DFT results

According to PBE0-D3(BJ)/SMD//B3LYP-D4 with no outer waters, the aqueous conversion of [Pb(HPO4)(H2O)3] (distorted pyramidal, with the ion at the apex, singlet, ligand bound by 1 phosphoryl O, protonated at phosphoryl O) to [Pb(HPO4)(H2O)4] (square pyramidal, singlet, ligand bound by 1 phosphoryl O, protonated at phosphoryl O) (balanced by liquid water; ligand, in any protonation state: phosphate) (remark: not checked against measurements) has a standard Gibbs energy difference (products − reactants) at 25 °C of 11.7 kJ mol⁻¹.
At the B3LYP-D4/C-PCM with 12 explicit outer waters level, the [ZnCl₃(H₂O)]⁻ anion in water (tetrahedral, S = 0) shows an average first-shell Zn–Cl distance of 2.306 Å, an average Zn–Ow bond distance of 2.036 Å, a total number of HBs donated to the outer solvating waters of 2 and a number of hydrogen bonds donated to the solute by outer-shell water molecules of 7.